Simulation summary

Calculations on Ru at an interstitial site in ordered GeSe<sub>0.25</sub>S<sub>0.75</sub> in P-1, #2 (chemically ordered alloy) with DD-RSH-CAM yield a shortest Ru–Ge bond length, q = +2 of 2.35 Å, a shortest Ru–S bond length, q = +1 of 2.37 Å, a shortest Ru–S bond length, q = 0 of 2.34 Å, a shortest Ru–S bond length, q = -1 of 2.32 Å and a shortest Ru–S bond length, q = -2 of 2.29 Å.